1. FeNiGe in P-62m: r2SCAN maximum on-site magnetic moment 2.79 μ_B, magnetisation μ0M 0.00 T, abs((N_↑ − N_↓)/(N_↑ + N_↓)) at EF 0.0 %, FM stabilisation energy against the most favourable competing order -41 meV per magnetic atom
2. CsKNi2F6 in P4/mmm: r²SCAN+U maximum on-site magnetic moment 1.74 μ_B, magnetisation μ0M 0.00 T, FM stabilisation energy against the most favourable competing order -60 meV per magnetic atom